Q: What does rev-vdW-DF2 give for the surface reaction Al(C₂H₅)₃(a) → Al(C₂H₅)₂(a) + C₂H₅(a) on Al-terminated RuAl(100) with F preadsorbed at 11.2 atoms nm⁻² (cell cross-section 1.07 nm^2) (remark: this method missed its lab check on clean surfaces' barriers; the layer rearranges into a higher form than its reference, and a lower one may exist; it binds differently on the clean surface)?
A: The TS energy shift, covered minus clean surface, gas-referenced is -0.50 eV.

Q: What does r²SCAN+rVV10//rev-vdW-DF2 give for the elementary step Ir(CH₂CHCH₂)₃* → Ir(CH₂CHCH₂)₂(CH₂CHCH)* + H* on O-covered Ir(211) with 7.7 preadsorbed O atoms per nm² (cell cross-section 1.82 nm^2) (remark: the same calculation in rev-vdW-DF2 missed its lab check on clean surfaces' barriers; it binds differently on the clean surface)?
A: The TS energy shift, covered minus clean surface, gas-referenced is 3.78 eV.

Task: estimate the optB88-vdW//rev-vdW-DF2 result for SiH₄* → SiH₃* + H* on NiSi(111), Ni/Si termination, 1.9 OCH(CH3)CH2NMe2 per nm² precoverage (1.54 nm² cell, dmap: 1-dimethylamino-2-propoxide) (remark: the same calculation in rev-vdW-DF2 missed its lab check on clean surfaces' barriers; the layer has a lower arrangement that the search missed; it binds differently on the clean surface; the clean surface's cell may differ in width; the clean surface's value is doubtful).
Answer: TS energy shift, covered minus clean surface, gas-referenced 0.06 eV

Task: estimate the rev-vdW-DF2 result for *CH₃OH → *CH₂OH + *H on C₆H₆*-precovered Mo(110), 1.7 C₆H₆* nm⁻² (cell cross-section 1.75 nm^2) (remark: this method missed its lab check on clean surfaces' barriers; the clean surface's cell may differ in width).
Answer: TS energy shift, covered minus clean surface, gas-referenced 0.05 eV